First-principles data

One triplet O2 molecule in amorphous MgAl2O4 network (at one cell's lowest site, centred 2.47 Å from the nearest atom of the undisturbed glass, closest contact O to Al 2.32 Å, at rest) was studied in r2SCAN+rVV10 (remark: a learned potential made the glass; the search can miss sites where the gas takes an electron or reacts; the gas is partly an ion, which semilocal DFT favours), where its highest harmonic vibrational wavenumber of the guest in the rigid glass equals 1400 cm^-1, its 2nd highest harmonic eigenfrequency of the guest with the glass immobilised equals 280 cm^-1, its rigid-host harmonic frequency ω of guest mode 3 (in descending order of frequency) equals 240 cm^-1, its guest harm. vib. freq. (4th highest, glass fixed) equals 230 cm^-1, its guest harm. vib. freq. (5th highest, glass fixed) equals 220 cm^-1 and its guest harm. vib. freq. (6th highest, glass fixed) equals 160 cm^-1. One Ar atom in amorphous Zr2Al2O7 (at one cell's lowest site, centred 1.25 Å from the nearest atom of the undisturbed glass, closest contact Ar to Al 2.37 Å, at rest) was studied in r2SCAN+rVV10 (remark: a learned potential made the glass; bonds of the glass change), where its highest harmonic vibrational wavenumber of the guest in the rigid glass equals 300 cm^-1, its 2nd highest harmonic eigenfrequency of the guest with the glass immobilised equals 250 cm^-1 and its rigid-host harmonic frequency ω of guest mode 3 (in descending order of frequency) equals 170 cm^-1. One CO molecule in amorphous As2Se3 network (at one cell's lowest site, centred 3.26 Å from the nearest atom of the undisturbed glass, closest contact O to Se 3.35 Å, at rest) was studied in r2SCAN+rVV10 (remark: a learned potential made the glass), where its highest harmonic vibrational wavenumber of the guest in the rigid glass equals 2140 cm^-1, its 2nd highest harmonic eigenfrequency of the guest with the glass immobilised equals 130 cm^-1, its rigid-host harmonic frequency ω of guest mode 3 (in descending order of frequency) equals 110 cm^-1, its guest harm. vib. freq. (4th highest, glass fixed) equals 80 cm^-1, its guest harm. vib. freq. (5th highest, glass fixed) equals 70 cm^-1 and its guest harm. vib. freq. (6th highest, glass fixed) equals 40 cm^-1. Within r2SCAN+rVV10, one H2O molecule in amorphous Hf2Si2O5N2 network (at one cell's lowest site, centred 2.21 Å from the nearest atom of the undisturbed glass, closest contact H to O 1.48 Å, at rest) (remark: a learned potential made the glass; for the intact gas, which may also react with the glass) is found to have a guest harm. vib. freq. (7th highest, glass fixed) of 550 cm^-1, a guest harm. vib. freq. (8th highest, glass fixed) of 320 cm^-1 and a guest harm. vib. freq. (9th highest, glass fixed) of 180 cm^-1. Within r2SCAN+rVV10, one NH3 molecule in amorphous GeS2 network (at one cell's bottleneck, in a ring of 11 Ge and 11 S atoms, centred 2.4 Å from the nearest atom of the undisturbed glass, closest contact H to S 2.24 Å, at the transition state) (remark: a learned potential made the glass; the barrier is only a lower bound for its path; a lower path may be missing) is found to have a highest harmonic vibrational wavenumber of the guest in the rigid glass of 3570 cm^-1, a 2nd highest harmonic eigenfrequency of the guest with the glass immobilised of 3550 cm^-1, a rigid-host harmonic frequency ω of guest mode 3 (in descending order of frequency) of 3430 cm^-1, a guest harm. vib. freq. (4th highest, glass fixed) of 1630 cm^-1, a guest harm. vib. freq. (5th highest, glass fixed) of 1620 cm^-1 and a guest harm. vib. freq. (6th highest, glass fixed) of 1020 cm^-1.